First-principles data

1. Pd(111)/InF3(0001) junction: r²SCAN+rVV10 (remark: this method failed a lab check: work of separation) ideal work of separation 0.70 J m⁻²
2. YIr2(110)/RbTmO2(10-14) junction: r²SCAN+rVV10 (remark: this method failed a lab check: work of separation) ideal work of separation 1.75 J m⁻²
3. Cr(110) coating on CoSi2(110): r²SCAN+rVV10 (remark: this method failed its lab check) ideal work of separation 4.06 J m⁻², Wad (capped at 2γ_metal) 4.06 J m⁻²
4. SiC(110) (F-43m)/Si3Ge(112) [diamond structure (110)] junction: r²SCAN+rVV10 ideal work of separation 3.16 J m⁻², shortest interfacial contact distance 1.88 Å, potential step due to the interface dipole -0.05 eV
5. ThN(100)/HfW2(100) junction: r²SCAN+rVV10 ideal work of separation 3.44 J m⁻², shortest interfacial contact distance 2.08 Å, work function of ThN minus that of HfW2 -1.56 eV
6. TaAs(101)/Fe3Al2Si3(001) junction: r²SCAN+rVV10 (remark: this method failed a lab check: work of separation) ideal work of separation 3.30 J m⁻²
7. ErSb(100)/InGaP2(100) [zincblende (110)] junction: r²SCAN+rVV10 (remark: this method failed a lab check: work of separation) ideal work of separation 0.68 J m⁻²
8. Sb2Te(0001)/Y3Ge5(010) junction: r²SCAN+rVV10 ideal work of separation 0.82 J m⁻², shortest interfacial contact distance 2.65 Å, work function of Sb2Te minus that of Y3Ge5 0.72 eV